Task: estimate the r2SCAN+rVV10 result for one B atom on free-standing monolayer 1H-WS2 with two S vacancies, one in each face and as close as they can be (remark: r2SCAN+rVV10 missed the one such barrier measured; bonds of the sheet break open; only between two bound sites, not for getting free; leaving the opening costs more).
Answer: barrier to pass through the sheet from where it lands 0.74 eV

Task: estimate the rev-vdW-DF2 on r2SCAN+rVV10 geometries result for one Mn atom on free-standing intact monolayer h-BN under 2% biaxial tension (remark: not checked against measurements).
Answer: barrier to pass through the sheet from where it lands 5.54 eV

Task: estimate the rev-vdW-DF2 on r2SCAN+rVV10 geometries result for one F atom on free-standing monolayer 1H-WS2 with two S vacancies, one in each face and as close as they can be (remark: r2SCAN+rVV10 missed the one such barrier measured; bonds of the sheet break open; only between two bound sites, not for getting free; partly strain, at r2SCAN+rVV10's lattice constant).
Answer: barrier to pass through the sheet from where it lands 3.26 eV

Task: estimate the r2SCAN+rVV10 result for one Mg atom on suspended single-layer 1H-MoSe$_2$ with a vacancy cluster of one Mo plus three nearest-neighbour Se atoms, cut from the top face (remark: not checked against measurements; leaving the opening costs more).
Answer: barrier to pass through the sheet from where it lands (from above) 0.31 eV and barrier to pass through the sheet from where it lands (from below) 0.08 eV

Q: What does r2SCAN+rVV10 give for Y single atom + V_Se(top) in free-standing InSe monolayer (remark: not checked against measurements; may not be converged; a trap on the path costs more to leave; from below, a trap on the path costs more to leave)?
A: The barrier to pass through the sheet from where it lands (from above) is 0.81 eV and the barrier to pass through the sheet from where it lands (from below) is 0.44 eV.

Task: estimate the RPBE on r2SCAN+rVV10 geometries result for one Cs atom on free-standing monolayer 1H-WS2 with two neighbouring S vacancies in the upper face (remark: not checked against measurements).
Answer: barrier to pass through the sheet from where it lands (from above) 13.62 eV and barrier to pass through the sheet from where it lands (from below) 13.38 eV

Q: What does HSE06+rVV10 on r2SCAN+rVV10 geometries give for lone tin atom on a free-standing one-layer 1H-MoTe$_2$ membrane with one missing Te atom in the top face (remark: not checked against measurements; assumes that the spin changes freely)?
A: The barrier to pass through the sheet from where it lands (from above) is 4.34 eV and the barrier to pass through the sheet from where it lands (from below) is 1.91 eV.

Task: estimate the r2SCAN+rVV10 result for one Sr atom on free-standing monolayer 1H-MoS2 with O in place of both S atoms of one column (remark: not checked against measurements; may not be converged; assumes that the spin changes freely).
Answer: barrier to pass through the sheet from where it lands 7.36 eV

Q: What does r2SCAN+rVV10 give for one Li atom on free-standing pristine monolayer 1H-MoS2, at 6% biaxial tension (remark: not checked against measurements; assumes that the spin changes freely)?
A: The barrier to pass through the sheet from where it lands is 3.00 eV.

Task: estimate the rev-vdW-DF2 on r2SCAN+rVV10 geometries result for one Ga atom on free-standing monolayer 1H-WSe2 with two neighbouring Se vacancies in the upper face (remark: not checked against measurements).
Answer: barrier to pass through the sheet from where it lands (from above) 3.36 eV and barrier to pass through the sheet from where it lands (from below) 2.79 eV

Task: estimate the rev-vdW-DF2 on r2SCAN+rVV10 geometries result for one Cs atom on free-standing monolayer 1H-MoS2 with Re in place of one Mo (remark: not checked against measurements; assumes that the spin changes freely).
Answer: barrier to pass through the sheet from where it lands 12.89 eV and barrier to pass through the sheet from its deepest site 12.93 eV

Q: What does RPBE on r2SCAN+rVV10 geometries give for one Cs atom on suspended single-layer 1H-WSe$_2$ with a vacancy cluster of one W plus three nearest-neighbour Se atoms, cut from the top face (remark: not checked against measurements; the saddle is unconfirmed)?
A: The barrier to pass through the sheet from where it lands (from above) is 4.24 eV and the barrier to pass through the sheet from where it lands (from below) is 4.20 eV.